Simulation summary

tetragonal BaTiO₃ (P4mm, No. 99), P at the Ba position (P_Ba), under the most favourable growth conditions for the dopant, Δμ_P = -0.32 eV and Δμ_Ba = -2.96 eV relative to the elemental phases
functional: r2SCAN with HSE06 band edges
remark: the perfect host is probably unstable at 0 K; not checked against measurements
energy of formation for net charge +3 with the electron chemical potential at the VBM: -4.48 eV
energy of formation for net charge +2 with the electron chemical potential at the VBM: -1.90 eV
energy of formation for net charge +1 with the electron chemical potential at the VBM: -0.46 eV
defect formation energy with EF halfway between the VBM and CBM: 0.48 eV

ferroelectric orthorhombic HfO₂, W at the Hf position (W_Hf), under the most favourable growth conditions for the dopant, Δμ_W = 0 eV and Δμ_Hf = -5.04 eV relative to the elemental phases
functional: r2SCAN with HSE06 band edges
remark: not checked against measurements
energy of formation for net charge +2 with the electron chemical potential at the VBM: -5.20 eV
energy of formation for net charge +1 with the electron chemical potential at the VBM: -2.24 eV
energy of formation for net charge 0 with the electron chemical potential at the VBM: 1.07 eV
energy of formation for net charge -1 with the electron chemical potential at the VBM: 5.73 eV
energy of formation for net charge -2 with the electron chemical potential at the VBM: 10.73 eV
energy of formation for net charge -3 with the electron chemical potential at the VBM: 15.76 eV

hexagonal GeO₂, C interstitial (Cᵢ), dopant-favourable growth limit, μ_C − μ_C(elemental) = 0 eV
functional: r2SCAN with HSE06 band edges
remark: a lower state may be missing; an unsure finite-size correction; not checked against measurements
energy of formation for net charge +3 with the electron chemical potential at the VBM: -4.10 eV

c-Si, C interstitial (Cᵢ), dopant-favourable growth limit, μ_C − μ_C(elemental) = -0.59 eV
functional: r2SCAN with HSE06 band edges
remark: a lower state may be missing; not checked against measurements
energy of formation for net charge +2 with the electron chemical potential at the VBM: 4.45 eV
energy of formation for net charge +1 with the electron chemical potential at the VBM: 3.85 eV
energy of formation for net charge 0 with the electron chemical potential at the VBM: 4.30 eV
energy of formation for net charge -1 with the electron chemical potential at the VBM: 5.34 eV
energy of formation for net charge -2 with the electron chemical potential at the VBM: 6.83 eV
defect formation energy with EF halfway between the VBM and CBM: 4.30 eV

2H-WSe₂, Ga at the W position (Ga_W), under the most favourable growth conditions for the dopant, Δμ_Ga = -1.74 eV and Δμ_W = -1.83 eV relative to the elemental phases
functional: r2SCAN+rVV10 with HSE06 band edges
remark: not checked against measurements
energy of formation for net charge +1 with the electron chemical potential at the VBM: 3.75 eV
energy of formation for net charge 0 with the electron chemical potential at the VBM: 3.53 eV
energy of formation for net charge -1 with the electron chemical potential at the VBM: 4.12 eV
energy of formation for net charge -2 with the electron chemical potential at the VBM: 5.19 eV
energy of formation for net charge -3 with the electron chemical potential at the VBM: 6.68 eV
defect formation energy with EF halfway between the VBM and CBM: 3.37 eV

alpha-AlF₃ (R3̄c, No. 167), As at the F position (As_F), under the most favourable growth conditions for the dopant, Δμ_As = 0 eV and Δμ_F = -4.75 eV relative to the elemental phases
functional: r2SCAN with HSE06 band edges
remark: not converged with the cell's size; an unsure finite-size correction; not checked against measurements
energy of formation for net charge +4 with the electron chemical potential at the VBM: -11.23 eV
energy of formation for net charge +3 with the electron chemical potential at the VBM: -8.10 eV
energy of formation for net charge +2 with the electron chemical potential at the VBM: -4.61 eV

B-Nb₂O₅ (C2/c, No. 15), C at the O position (C_O), 2-coordinate 8f site with Nb neighbors at d_mean = 1.94 Å, in the growth limit that most favors the defect, μ_C = 0 eV and μ_O = -3.19 eV taking the pure elements as zero
functional: r2SCAN with HSE06 band edges
remark: not checked against measurements
energy of formation for net charge +4 with the electron chemical potential at the VBM: -8.23 eV
energy of formation for net charge +3 with the electron chemical potential at the VBM: -4.74 eV
energy of formation for net charge +2 with the electron chemical potential at the VBM: -2.03 eV
energy of formation for net charge +1 with the electron chemical potential at the VBM: 1.04 eV
energy of formation for net charge 0 with the electron chemical potential at the VBM: 4.37 eV
energy of formation for net charge -1 with the electron chemical potential at the VBM: 8.00 eV

HfZrO₄ (P1̄, No. 2), Cr at the Zr position (Cr_Zr), ordered alloy, elemental reference states for all atomic chemical potentials
functional: DFT-HSE06
remark: a hybrid suits this metal reservoir poorly; not checked against measurements
energy of formation for net charge -2 with the electron chemical potential at the VBM: 12.35 eV

2H-MoS₂ (P6₃/mmc, No. 194), W interstitial (Wᵢ), dopant-favourable growth limit, μ_W − μ_W(elemental) = 0 eV
functional: r2SCAN+rVV10 with HSE06 band edges
remark: a lower state may be missing; not checked against measurements
energy of formation for net charge +3 with the electron chemical potential at the VBM: 3.19 eV
energy of formation for net charge +2 with the electron chemical potential at the VBM: 3.54 eV
energy of formation for net charge +1 with the electron chemical potential at the VBM: 4.22 eV
energy of formation for net charge 0 with the electron chemical potential at the VBM: 5.25 eV
energy of formation for net charge -1 with the electron chemical potential at the VBM: 6.34 eV
energy of formation for net charge -2 with the electron chemical potential at the VBM: 7.68 eV

beta-Si₃N₄, B at the Si position (B_Si), under the most favourable growth conditions for the dopant, Δμ_B = -1.72 eV and Δμ_Si = -1.6 eV relative to the elemental phases
functional: r2SCAN with HSE06 band edges
remark: the defect may not keep this charge in a larger cell; not checked against measurements
energy of formation for net charge +1 with the electron chemical potential at the VBM: 3.53 eV

4H-SiC (P6₃mc, No. 186), Zr at the Si position (Zr_Si), Wyckoff 2a site with 4 C neighbours, mean distance 1.88 Å, under the most favourable growth conditions, Δμ_Zr = -2.01 eV and Δμ_Si = -0.59 eV relative to the elemental phases
functional: r2SCAN with HSE06 band edges
remark: not checked against measurements
energy of formation for net charge 0 with the electron chemical potential at the VBM: 3.27 eV
defect formation energy with EF halfway between the VBM and CBM: 3.27 eV

w-AlN, As at the Al position (As_Al), under the most favourable growth conditions for the dopant, Δμ_As = 0 eV and Δμ_Al = -2.23 eV relative to the elemental phases
functional: r2SCAN with HSE06 band edges
remark: not checked against measurements
energy of formation for net charge +2 with the electron chemical potential at the VBM: -2.06 eV
energy of formation for net charge +1 with the electron chemical potential at the VBM: 1.37 eV
energy of formation for net charge 0 with the electron chemical potential at the VBM: 4.47 eV
energy of formation for net charge -1 with the electron chemical potential at the VBM: 9.09 eV
energy of formation for net charge -2 with the electron chemical potential at the VBM: 13.72 eV
defect formation energy with EF halfway between the VBM and CBM: 3.53 eV